Calculated properties

| compound | system | theory | remark | result |
|---|---|---|---|---|
| gaseous AsEt2 | name: diethylarsenic | binary-encounter-Bethe (BEB) theory on G0W0 levels//ωB97X-D3(BJ) | this method missed its lab check | peak total electron-impact ionization cross section 16.8 Å² |
| gaseous InI3 | name: indium triiodide | binary-encounter-Bethe (BEB) theory on G0W0 levels//ωB97X-D3(BJ) | this method missed its lab check | peak total electron-impact ionization cross section 20.3 Å² |
| gaseous BCl2(OSiMe3) | name: dichloro(trimethylsiloxy)borane | binary-encounter-Bethe (BEB) theory on G0W0 levels//ωB97X-D3(BJ) | this method missed its lab check | peak total electron-impact ionization cross section 22.2 Å² |
| gaseous Ga(C5Me5) | name: (pentamethylcyclopentadienyl)gallium | binary-encounter-Bethe (BEB) theory on G0W0 levels//ωB97X-D3(BJ) | this method missed its lab check | peak total electron-impact ionization cross section 30.5 Å² |
| gaseous AlI2 | name: aluminium diiodide | binary-encounter-Bethe (BEB) theory on Hartree-Fock orbitals with an ωB97M-V threshold | this method missed its lab check | peak total electron-impact ionization cross section 13.9 Å² |
| gaseous MnI(CO) | name: carbonyliodomanganese | binary-encounter-Bethe (BEB) theory on G0W0 levels//ωB97X-D3(BJ) | not checked against measurements | peak total electron-impact ionization cross section 12.3 Å²; electron energy at the peak of the ionization cross section 70 eV |
| gaseous In(OMe)3 | name: trimethoxoindium | binary-encounter-Bethe (BEB) theory on Hartree-Fock orbitals with an ωB97M-V threshold | this method missed its lab check | peak total electron-impact ionization cross section 17.4 Å² |
| gaseous Ga(C5Me5)Me | name: methyl(pentamethylcyclopentadienyl)gallium | binary-encounter-Bethe (BEB) theory on G0W0 levels//ωB97X-D3(BJ) | this method missed its lab check | peak total electron-impact ionization cross section 34.3 Å² |
| gaseous PbMe2 | name: dimethyllead | binary-encounter-Bethe (BEB) theory on Hartree-Fock orbitals with an ωB97M-V threshold | this method missed its lab check; too low, as an outer core shell is left out | peak total electron-impact ionization cross section 10.9 Å² |
| gaseous P(NH2)(OtBu)2 | name: aminobis(tert-butoxy)phosphine | binary-encounter-Bethe (BEB) theory on Hartree-Fock orbitals with an ωB97M-V threshold | this method missed its lab check | peak total electron-impact ionization cross section 28.9 Å² |
| gaseous InCl2(NMe2) | name: dichloro(dimethylamido)indium | binary-encounter-Bethe (BEB) theory on G0W0 levels//ωB97X-D3(BJ) | this method missed its lab check | peak total electron-impact ionization cross section 19.1 Å² |
| gaseous BMeI | name: iodo(methyl)boron | binary-encounter-Bethe (BEB) theory on G0W0 levels//ωB97X-D3(BJ) | this method missed its lab check | peak total electron-impact ionization cross section 10.8 Å² |
| gaseous ZnCl(OCH2CF3) | name: chloro(2,2,2-trifluoroethoxo)zinc | binary-encounter-Bethe (BEB) theory on Hartree-Fock orbitals with an ωB97M-V threshold | this method missed its lab check | peak total electron-impact ionization cross section 12.8 Å² |
| gaseous In(CF3)2 | name: bis(trifluoromethyl)indium | binary-encounter-Bethe (BEB) theory on Hartree-Fock orbitals with an ωB97M-V threshold | this method missed its lab check | peak total electron-impact ionization cross section 11.9 Å² |
| gaseous GaF2I | name: difluoroiodogallium | binary-encounter-Bethe (BEB) theory on G0W0 levels//ωB97X-D3(BJ) | this method missed its lab check | peak total electron-impact ionization cross section 9.56 Å² |
| gaseous AgBr | name: silver monobromide | binary-encounter-Bethe (BEB) theory on G0W0 levels//ωB97X-D3(BJ) | not checked against measurements | peak total electron-impact ionization cross section 10.5 Å²; electron energy at the peak of the ionization cross section 67 eV |
| gaseous MoCl4I | name: tetrachloroiodomolybdenum | binary-encounter-Bethe (BEB) theory on G0W0 levels//ωB97X-D3(BJ) | not checked against measurements | peak total electron-impact ionization cross section 24.1 Å²; electron energy at the peak of the ionization cross section 65 eV |
| gaseous InMe3(NHMe2) | name: (dimethylamine)trimethylindium | binary-encounter-Bethe (BEB) theory on Hartree-Fock orbitals with an ωB97M-V threshold | this method missed its lab check | peak total electron-impact ionization cross section 21.6 Å² |
| gaseous BMeF | name: fluoro(methyl)boron | binary-encounter-Bethe (BEB) theory on Hartree-Fock orbitals with an ωB97M-V threshold | this method missed its lab check | peak total electron-impact ionization cross section 5.59 Å² |
| gaseous Ge(SH)4 | name: tetrakis(sulfanyl)germane | binary-encounter-Bethe (BEB) theory on Hartree-Fock orbitals with an ωB97M-V threshold | this method missed its lab check | peak total electron-impact ionization cross section 18.3 Å² |
| gaseous Co(O2CH) | name: (formato)cobalt | binary-encounter-Bethe (BEB) theory on G0W0 levels//ωB97X-D3(BJ) | not checked against measurements | peak total electron-impact ionization cross section 10.1 Å²; electron energy at the peak of the ionization cross section 98 eV |
| gaseous SbMe2(NiPr2) | name: (diisopropylamido)dimethylantimony | binary-encounter-Bethe (BEB) theory on G0W0 levels//ωB97X-D3(BJ) | this method missed its lab check | peak total electron-impact ionization cross section 32.2 Å² |
| gaseous GeH2(GeH3) | name: (germyl)dihydridogermanium | binary-encounter-Bethe (BEB) theory on Hartree-Fock orbitals with an ωB97M-V threshold | this method missed its lab check | peak total electron-impact ionization cross section 9.33 Å² |
| gaseous Ru(NH2)2 | name: diamidoruthenium | binary-encounter-Bethe (BEB) theory on G0W0 levels//ωB97X-D3(BJ) | not checked against measurements; a ground state's spin is unsure | peak total electron-impact ionization cross section 13.6 Å²; electron energy at the peak of the ionization cross section 71 eV |
| gaseous Zn(GeH3)Cl | name: chloro(germyl)zinc | binary-encounter-Bethe (BEB) theory on G0W0 levels//ωB97X-D3(BJ) | this method missed its lab check | peak total electron-impact ionization cross section 11.2 Å² |
| gaseous AlMe(NCO) | name: (isocyanato)(methyl)aluminium | binary-encounter-Bethe (BEB) theory on Hartree-Fock orbitals with an ωB97M-V threshold | this method missed its lab check | peak total electron-impact ionization cross section 10.0 Å² |
| gaseous PH2(hmds) | name: (bis(trimethylsilyl)amino)phosphine | binary-encounter-Bethe (BEB) theory on Hartree-Fock orbitals with an ωB97M-V threshold | this method missed its lab check | peak total electron-impact ionization cross section 29.3 Å² |
| gaseous HfF3(NH2) | name: amidotrifluorohafnium | binary-encounter-Bethe (BEB) theory on G0W0 levels//ωB97X-D3(BJ) | not checked against measurements | peak total electron-impact ionization cross section 9.92 Å²; electron energy at the peak of the ionization cross section 101 eV |
| gaseous ScCp3 | name: tris(cyclopentadienyl)scandium | binary-encounter-Bethe (BEB) theory on G0W0 levels//ωB97X-D3(BJ) | not checked against measurements | peak total electron-impact ionization cross section 41.4 Å²; electron energy at the peak of the ionization cross section 70 eV |
| gaseous NMe2Pr | name: N,N-dimethylpropylamine | binary-encounter-Bethe (BEB) theory on G0W0 levels//ωB97X-D3(BJ) | this method missed its lab check | peak total electron-impact ionization cross section 17.5 Å² |
| gaseous COF2 | name: carbonyl fluoride | binary-encounter-Bethe (BEB) theory on G0W0 levels//ωB97X-D3(BJ) | this method missed its lab check | peak total electron-impact ionization cross section 5.10 Å² |
| gaseous Ti(OMe)4(NHMe2) | name: (dimethylamine)tetramethoxotitanium | binary-encounter-Bethe (BEB) theory on G0W0 levels//ωB97X-D3(BJ) | not checked against measurements | peak total electron-impact ionization cross section 33.3 Å²; electron energy at the peak of the ionization cross section 80 eV |